* orthorhombic MgIrIn2 (space group No. 63): r²SCAN spectral extent of optical hyperbolicity 0.00 eV, ⟨ε2^inter⟩ (800–2500 nm) 33
* Sr2YPt4Zn3 (space group P-4m2): r²SCAN spectral extent of optical hyperbolicity 0.00 eV, ⟨ε2^inter⟩ (800–2500 nm) 30
* tetragonal Ca2Au3Al4Ge (space group No. 115): r²SCAN spectral extent of optical hyperbolicity 0.00 eV, ⟨ε2^inter⟩ (800–2500 nm) 40
* hexagonal SmMgPt (space group No. 189): r²SCAN spectral extent of optical hyperbolicity 0.00 eV, ⟨ε2^inter⟩ (800–2500 nm) 39
* tetragonal Sc2Rh5CuSi2 (space group No. 127): r²SCAN spectral extent of optical hyperbolicity 0.00 eV, ⟨ε2^inter⟩ (800–2500 nm) 36
* orthorhombic Cu5Al2 (space group No. 66): r²SCAN spectral extent of optical hyperbolicity 0.00 eV, ⟨ε2^inter⟩ (800–2500 nm) 21
* hexagonal Hf6NiGe2 (space group No. 189): r²SCAN spectral extent of optical hyperbolicity 0.00 eV, ⟨ε2^inter⟩ (800–2500 nm) 32
* tetragonal ScRh2Pt (space group No. 123): r²SCAN spectral extent of optical hyperbolicity 0.00 eV, ⟨ε2^inter⟩ (800–2500 nm) 45
* monoclinic Y3Ag8 (space group No. 12): r²SCAN spectral extent of optical hyperbolicity 0.00 eV, ⟨ε2^inter⟩ (800–2500 nm) 36
* orthorhombic La2Pd3Al5 (space group No. 72): r²SCAN spectral extent of optical hyperbolicity 0.00 eV, ⟨ε2^inter⟩ (800–2500 nm) 43
* orthorhombic Ca2Pd3As5 (space group No. 72): r²SCAN spectral extent of optical hyperbolicity 0.00 eV, ⟨ε2^inter⟩ (800–2500 nm) 34
* tetragonal Sr2Pd4GaSb3 (space group No. 115): r²SCAN spectral extent of optical hyperbolicity 0.00 eV, ⟨ε2^inter⟩ (800–2500 nm) 26
* tetragonal Ca2Pt3CuSi4 (space group No. 115): r²SCAN spectral extent of optical hyperbolicity 0.00 eV, ⟨ε2^inter⟩ (800–2500 nm) 41
* tetragonal Ta5W4Pt (space group No. 123): r²SCAN spectral extent of optical hyperbolicity 0.00 eV, ⟨ε2^inter⟩ (800–2500 nm) 58
* tetragonal Ce2CoIn8 (space group No. 123): r²SCAN spectral extent of optical hyperbolicity 0.00 eV, ⟨ε2^inter⟩ (800–2500 nm) 46
* monoclinic La4RhPt (space group No. 11): r²SCAN spectral extent of optical hyperbolicity 0.00 eV, ⟨ε2^inter⟩ (800–2500 nm) 44
* La2Pd4Ge3Sb (space group P-4m2): r²SCAN spectral extent of optical hyperbolicity 0.00 eV, ⟨ε2^inter⟩ (800–2500 nm) 30
* SrAg2ZnSn (space group Imm2): r²SCAN spectral extent of optical hyperbolicity 0.00 eV, ⟨ε2^inter⟩ (800–2500 nm) 26
* hexagonal YCuAl (space group No. 189): r²SCAN spectral extent of optical hyperbolicity 0.00 eV, ⟨ε2^inter⟩ (800–2500 nm) 30
* orthorhombic Hf2NbVGe2 (space group No. 71): r²SCAN spectral extent of optical hyperbolicity 0.00 eV, ⟨ε2^inter⟩ (800–2500 nm) 33
* LaNiPdGa (space group R3m): r²SCAN spectral extent of optical hyperbolicity 0.00 eV, ⟨ε2^inter⟩ (800–2500 nm) 27
* orthorhombic ZrTiRh (space group No. 74): r²SCAN spectral extent of optical hyperbolicity 0.00 eV, ⟨ε2^inter⟩ (800–2500 nm) 44
* monoclinic BaPt3Ge2 (space group No. 12): r²SCAN spectral extent of optical hyperbolicity 0.00 eV, ⟨ε2^inter⟩ (800–2500 nm) 40
* tetragonal Ti2CrAg (space group No. 123): r²SCAN spectral extent of optical hyperbolicity 0.00 eV, ⟨ε2^inter⟩ (800–2500 nm) 33